{"formula": "Pb2Mo2NO5", "sg": "P4/mmm", "xc": "DFT (PBEsol)", "formation energy [eV/atom]": -1.41}
{"formula": "rhombohedral SrB₂MnO₆", "sg": "R3̄", "case": "up-up-down spin configuration", "xc": "vdW-DF2", "magnetic moment [μB/atom]": 0.10}
{"formula": "hexagonal neptunium trifluoride", "sg": "P6₃/m", "xc": "DFT (PBEsol)", "volume [Å³/atom]": 15.5}
{"formula": "rhombohedral LiLaS₂", "sg": "R3̄m", "xc": "sX-LDA", "volume [Å³/atom]": 22.0}
{"formula": "tetragonal Ta₂Au₉Ni", "sg": "P4/mmm", "xc": "EAM (force field)", "remark": "doubtful: it relaxed to a cell whose proportions differ from the given one's by over 8%; without LO-TO splitting", "highest zone-center phonon [cm-1]": 143}
{"formula": "Ir7Al3", "sg": "C2/m", "case": "-1% biaxial strain in the (010) plane", "xc": "DFT (r2SCAN)", "density of states within about 0.2 eV of the Fermi level [states/eV per atom]": 0.437, "energy relative to the unstrained cell [meV/atom]": 4.252, "mean in-plane stress, positive in tension [GPa]": -4.987}
{"formula": "SrIrIn2", "sg": "Cmcm", "xc": "DFT (r2SCAN)", "reflectance at 589 nm [%]": 50.53, "refractive index at 589 nm": 2.294, "extinction coefficient at 589 nm": 2.774, "refractive index at 193 nm": 1.331, "extinction coefficient at 193 nm": 1.764}
{"formula": "monoclinic Ag₂CdGeS₃Se", "sg": "Cm", "xc": "GW (G0W0 from HSE06)", "theoretical band gap [eV]": 1.63}
{"formula": "tetragonal Ba₂CoAuN", "sg": "P4/mmm", "case": "(001) plane strained biaxially by -1%", "xc": "DFT (PBEsol)", "density of states within about 0.2 eV of the Fermi level [states/eV per atom]": 0.447, "energy relative to the unstrained cell [meV/atom]": 2.165, "mean in-plane stress, positive in tension [GPa]": -1.487}
{"formula": "triclinic Y₃CuSe₆", "sg": "P1̄", "xc": "DFT (PBEsol)", "density of states within about 0.2 eV of the Fermi level [states/eV per atom]": 0.217, "shear modulus (Hill average) [GPa]": 21.44, "Young's modulus (Hill average) [GPa]": 56.56, "Poisson's ratio (Hill average)": 0.319, "longitudinal speed of sound in a polycrystal [km/s]": 3.812, "transverse speed of sound in a polycrystal [km/s]": 1.965}
{"formula": "Au4SnGeSb2", "sg": "Imma", "case": "Imma order with 46% unlike pairs", "xc": "vdW-DF-C09", "remark": "doubtful: it includes the strain energy of another functional's geometry", "formation energy [eV/atom]": 0.09}
{"formula": "orthorhombic iodine pentafluoride", "sg": "Cmc2₁", "xc": "r2SCAN+D3(BJ)", "theoretical smallest direct gap [eV]": 5.326}
{"formula": "hexagonal K₂Cu", "sg": "P6/mmm", "xc": "DFT (r2SCAN)", "density of states within about 0.2 eV of the Fermi level [states/eV per atom]": 0.393, "mean Fermi velocity [10⁵ m/s]": 6.408}
{"formula": "Cs2Ca2PAs", "sg": "P4mm", "xc": "hybrid DFT (HSE06)", "remark": "doubtful: it includes the strain energy of another functional's geometry", "formation energy [eV/atom]": -0.91}
{"formula": "IrCuO3", "sg": "C2/m", "xc": "DFT (r2SCAN)", "mean distance from the Ir site to its 6 nearest neighbours [Å]": 2.004}
{"formula": "rhombohedral Al₃PO₇", "sg": "R3m", "xc": "rSCAN", "electron effective mass [m_e]": 0.44}
{"formula": "monoclinic H₂VO₃", "sg": "C2/c", "case": "ferromagnetic configuration", "xc": "HSE06+D3(BJ)", "theoretical band gap [eV]": 3.01}
{"formula": "orthorhombic Bi₂GeO₅", "sg": "Cmc2₁", "case": "(001) plane strained biaxially by +1.5%", "xc": "hybrid DFT (HSE06)", "theoretical smallest direct gap [eV]": 3.857, "expt.": "Bi2GeO5 (orthorhombic, Cmc21): optical gap = 3.35 eV (powder, nanostructure, from absorption edge near 370 nm, nanosheet microflowers, UV-vis diffuse reflectance)"}
{"formula": "1T-vanadium ditelluride", "sg": "P3̄m1", "case": "+0.5% [0001] uniaxial strain", "xc": "rev-vdW-DF2", "magnetic moment [μB/atom]": 0.25}
{"formula": "tetragonal WCo₂Zn", "sg": "P4/mmm", "case": "(001) plane strained biaxially by -1.6%", "xc": "DFT (r2SCAN)", "density of states within about 0.2 eV of the Fermi level [states/eV per atom]": 0.624, "mean Fermi velocity [10⁵ m/s]": 4.522, "energy relative to the unstrained cell [meV/atom]": 5.659, "mean in-plane stress, positive in tension [GPa]": -4.889}
{"formula": "tetragonal TlMnOSe", "sg": "P4/nmm", "xc": "DFT (r2SCAN)", "density of states within about 0.2 eV of the Fermi level [states/eV per atom]": 0.474, "spin polarisation near the Fermi level [%]": 81.57, "largest spin moment on one atom [μB]": 4.098}
{"formula": "orthorhombic MgSc₅Mn₃Ni₃", "sg": "Imm2", "xc": "DFT (PBEsol)", "volume [Å³/atom]": 15.6}
{"formula": "hexagonal Ti₄GaC₂Se", "sg": "P6̄m2", "xc": "HSEsol", "density of states within about 0.2 eV of the Fermi level [states/eV per atom]": 0.188}
{"formula": "Pb2Y2ZnW2O12", "sg": "R-3", "case": "+1% biaxial strain in the (0001) plane, other dimensions held", "xc": "hybrid DFT (HSE06)", "theoretical smallest direct gap [eV]": 3.797}
{"formula": "tetragonal WZn₇", "sg": "I4/mmm", "case": "fixed WNi₇ cell", "xc": "v2-sregTM", "density of states within about 0.2 eV of the Fermi level [states/eV per atom]": 0.183}
{"formula": "tetragonal Ca₃PClBr₂", "sg": "P4/mmm", "xc": "hybrid DFT (HSE06)", "theoretical band gap [eV]": 2.61}
{"formula": "tetragonal Ti₂Co₂Pd₂GaAl", "sg": "P4̄m2", "case": "fixed Mn₂Co₂Pd₂GaAl cell", "xc": "AM05", "magnetic moment [μB/atom]": 0.04}
{"formula": "paramontroseite VO2", "sg": "Pnma", "case": "-2.4% biaxial strain in the (010) plane", "xc": "PBEsol+DMFT", "largest lasting moment of a d shell in the paramagnet [μB]": 0.687, "largest instantaneous moment of a d shell [μB]": 1.585, "mass enhancement of the quasiparticles": 2.062}
{"formula": "monoclinic HfH₂S₂", "sg": "C2/m", "case": "fixed HfH₂Se₂ cell", "xc": "DFT (LDA)", "remark": "doubtful", "hole mass (harmonic mean over directions) [m_e]": 0.379}
{"formula": "orthorhombic PtSn₄", "sg": "Ccce", "xc": "DFT (PBEsol)", "density of states within about 0.2 eV of the Fermi level [states/eV per atom]": 0.315}
{"formula": "orthorhombic LaMn₂Si₂N", "sg": "Cmmm", "case": "+1% [100] uniaxial strain", "xc": "PBEsol+DMFT", "largest lasting moment of a d shell in the paramagnet [μB]": 2.083, "largest instantaneous moment of a d shell [μB]": 2.643}
{"formula": "hexagonal IrCu₁₁", "sg": "P6̄2m", "case": "(112̄0) plane strained biaxially by +1.5%", "xc": "DFT (r2SCAN)", "density of states within about 0.4 eV of the Fermi level [states/eV per atom]": 0.407, "energy relative to the unstrained cell [meV/atom]": 3.377, "mean in-plane stress, positive in tension [GPa]": 3.411}